crystal  space group  system  functional  remark  E_surf [J m-2]
intermetallic YRhPdZn(110)  F4̄3m  6.8 Å slab  hybrid DFT (HSE06)  doubtful: it includes the strain energy of another functional's geometry  1.17
CoNi5  P-6m2  (11-20) surface, 3.7 Å film  PET-OMat-S (machine-learned potential)  -  2.41
CoCuSn4  R-3m  (11-20) surface, 4.4 Å film  DFT (PBEsol)  -  0.83
LaIr₂B₂C(100)  I4/mmm  5.8 Å slab  hybrid DFT (HSE06)  doubtful: it includes the strain energy of another functional's geometry  2.17
potassium gold iodide K₅AuI₄  I4/mmm  (001) facet, 17.3 Å slab  DFT (r2SCAN)  -  0.11
GaAl₂P₂Sb(100)  I4̄m2  8.0 Å slab  DFT (PBEsol)  -  0.73
BaPtTeO₆(112̄0)  P312  7.9 Å slab  HISS  doubtful: it includes the strain energy of another functional's geometry  1.54
Ba5Zn4Ga  P4/mmm  (110) surface, 11.3 Å film  DFT (PBEsol)  -  0.49
intermetallic Au₂Cu(101̄0)  P6̄2m  6.5 Å slab  PET-OMat-S (machine-learned potential)  -  0.96
BeZn₄Se₃Te₂(100)  Imm2  6.1 Å slab  r2SCAN+SOC  doubtful: it includes the strain energy of another functional's geometry  0.39
niobium gallium germanide Nb₄GaGe  P4/mcc  (101) facet, 6.0 Å slab  r2SCAN+SOC  doubtful: it includes the strain energy of another functional's geometry  2.24
Zr₄CN₃(112̄0)  P3̄m1  4.8 Å slab  PET-OMat-S (machine-learned potential)  -  2.20
intermetallic Rh₃Pt(100)  I4/mmm  7.6 Å slab  vdW-DF-C09  doubtful: it includes the strain energy of another functional's geometry  3.00
intermetallic AuSn(110)  P4/mmm  19.5 Å slab  DFT (PBEsol)  -  0.53
Na₂TlPS₄(100)  I4̄2m  14.1 Å slab  DFT (r2SCAN)  -  0.30
Y₄N₂Te₃(010)  C2/m  4.0 Å slab  AM05  doubtful: it includes the strain energy of another functional's geometry  0.62
intermetallic Sc₂Au₄ZnGa(101̄0)  R3̄m  5.3 Å slab  DFT (r2SCAN)  -  0.94
Sc₅AsSe₅(100)  C2/m  11.4 Å slab  DFT (PBEsol)  -  1.35
intermetallic Ag₂Al(100)  P4/nmm  7.1 Å slab  EAM (force field)  -  1.09
intermetallic PdAgSn₄(101)  P4/mmm  3.8 Å slab  hybrid DFT (HSE06)  doubtful: it includes the strain energy of another functional's geometry  0.50
silver sulfide Ag₂S  P2₁2₁2₁  (100) facet, 8.8 Å slab  DFT (r2SCAN)  -  0.19
intermetallic TiFe₂Al₅(100)  I4/mmm  9.8 Å slab  DFT-LDA  doubtful: it includes the strain energy of another functional's geometry  2.15
intermetallic TaRh₂Al(110)  P4/mmm  10.2 Å slab  DFT (PBEsol)  -  2.62
intermetallic TiNi₅(010)  Cmmm  5.3 Å slab  MS-PBEl  doubtful: it includes the strain energy of another functional's geometry  2.32
BeTlBr3  C2/m  (001) surface, 16.3 Å film  GAM  doubtful: it includes the strain energy of another functional's geometry  0.05
intermetallic BaSr₂Pd₂(100)  Cmc2₁  4.5 Å slab  vdW-DF3-opt2  doubtful: it includes the strain energy of another functional's geometry  0.59
Ag2Cu7  I4/mmm  (001) surface, 15.2 Å film  DFT-LDA  doubtful: it includes the strain energy of another functional's geometry  1.24
zirconium platinum silicide ZrPt₂Si₂  P4/nmm  (100) facet, 3.9 Å slab  DFT (PBEsol)  -  1.75
quaternary Heusler MnRhCoSn(110)  F4̄3m  4.3 Å slab  DFT (PBEsol)  -  1.78
GeO₂(010)  Pna2₁  7.2 Å slab  HSEsol  doubtful: it includes the strain energy of another functional's geometry  1.64
hafnium tungsten carbide Hf₃WC₄  C2/m  (010) facet, 8.0 Å slab  r2SCAN+SOC  doubtful: it includes the strain energy of another functional's geometry  3.31
magnesium cadmium mercury selenide MgCd₂Hg₂Se₅  I4̄m2  (100) facet, 4.3 Å slab  DFT (r2SCAN)  -  0.27